First-principles data

Task: estimate the r2SCAN result for Hf substituting for Zr (next to 12 Co and 4 Zr) in Zr3Co8In (P3m1) (11.1% Hf).
Answer: average DOS within approximately ±0.4 eV of the Fermi level 0.977 states/eV per atom, spin polarization ratio near the Fermi energy -44.37 %, total spin magnetic moment of the cell 28.17 μ_B and maximum site-projected spin moment 1.543 μ_B